## (101) surface of α-cristobalite SiO₂ with 4.9 Q³ silanols per nm², reaction O-NbF4* + H2O → O-NbF3(OH)* + HF (co-reactant's ligand exchange; following O-H* + NbF5 → O-NbF4* + HF; the grafted Nb is bonded to one O and one OH of the surface), simulation cell of area 1.63 nm²
HSE06-D3(BJ)//r2SCAN+rVV10 with a ωB97M-V cluster correction results
remark: not checked against measurements
adsorption energy prior to reaction (negative values indicate binding): -0.85 eV
reaction energy after byproduct desorption, relative to the separated reactants: 0.44 eV
energy of reaction with all products still adsorbed, relative to the isolated reactants: 0.01 eV
desorption energy E_des of the gaseous product: 0.43 eV